First-principles data

compound; system; method; remark; result
a-InGaZnO4 (cooling rate 270 K/ps); "In atom (bonded to 6 O; 3.20 Å from the defect) at an O vacancy holding one H (charge +1; as H on metal; the missing O was bonded to 1 In and 2 Zn; nearest metals Zn at 1.8 Å, In at 2.2 Å, Zn at 2.3 Å, In at 2.8 Å and Ga at 3.1 Å)"; HSE06 on r2SCAN geometries; "such values missed their lab check, which had only other elements; a learned potential made the glass; includes a lasting rearrangement of the glass"; quadrupole coupling C_Q of ¹¹⁵In -116 MHz
amorphous mixed oxide of indium, gallium and zinc in the atomic proportions 3:1:2; In atom (bonded to 6 O at 2.06 to 2.41 Å), defect-free, quenched sample 1; LAK on r2SCAN geometries; "such values missed their lab check, which had only other elements; a learned potential made the glass"; quadrupole coupling C_Q of ¹¹⁵In 260 MHz
amorphous mixed oxide of indium, gallium and zinc in the atomic proportions 10:1:1; In atom (bonded to 6 O at 2.10 to 2.41 Å), defect-free, quenched sample 3; HSE06 on r2SCAN geometries; "such values missed their lab check, which had only other elements; a learned potential made the glass"; quadrupole coupling C_Q of ¹¹⁵In 246 MHz
amorphous mixed oxide of indium, gallium and zinc in the atomic proportions 2:1:1; "In atom (with a share of the trapped electrons; neighbours O at 2.04, 2.15, 2.28 and 2.29 Å; nearest metal In at 2.78 Å; 2.05 Å from the defect) at an O vacancy holding one H (charge -1; as H on metal; the missing O was bonded to 3 In and 1 Zn; nearest metals In at 2.0 Å, In at 2.1 Å, Zn at 2.3 Å, In at 2.5 Å and Zn at 3.3 Å)"; r2SCAN; "such values missed their lab check, which had only other elements; a learned potential made the glass; it may ionize in a larger cell; metals trap two of the electrons, and in HSE06 such forms are almost never as stable as charge +1; includes a lasting rearrangement of the glass; the sign means little, as η is near 1"; "quadrupole coupling C_Q of ¹¹⁵In -298 MHz; field-gradient asymmetry η 0.98"
amorphous mixed oxide of indium, gallium and zinc in the atomic proportions 4:1:1; "In atom (bonded to 6 O; 3.72 Å from the defect) at interstitial H (charge -1; as H on metal; nearest metals Zn at 1.7 Å, In at 2.3 Å, In at 2.4 Å, In at 2.5 Å and In at 3.0 Å)"; r2SCAN; "such values missed their lab check, which had only other elements; a learned potential made the glass; usually not the lowest form at this charge; includes a lasting rearrangement of the glass; the sign means little, as η is near 1"; "quadrupole coupling C_Q of ¹¹⁵In -105 MHz; field-gradient asymmetry η 0.99"